r²SCAN+rVV10 run on amorphous SiO₂ with 4.1 OH/nm², band of the Si-O stretch of OH bonded to Si (mixed with the Si-O stretch of O bonded to Ru and Si; the highest in wavenumber of 3 such; one mode per cell) at the reacting site after the step O-H* + O-Ru(C5H5)* → (O)2Ru* + CpH (earlier: RuCp2 binds at O-H and loses Cp as CpH), supercell cross-section 1.5 nm² (remark: one small patch, and a learned potential made the glass; the product may have lower forms) finished: mean length of the bonds involved in the stretch = 1.607 Å, Cartesian IFC between the bonded atoms in the bond direction = 29.8 eV/Å², contribution of the assigned motion to the band = 44 %